Simulation summary

Task: estimate the GAM result for gallium aluminum oxide (GaAlO3) in P2/m (remark: doubtful).
Answer: hole eff. mass (directional harmonic avg.) 2.539 m_e

Q: What does DFT-PBEsol give for NiAs-type scandium monotelluride in P63/mmc (-2.4% uniaxial strain along [11-20], other dimensions held) (remark: doubtful)?
A: The average electron speed at the Fermi level is 3.204 10⁵ m/s.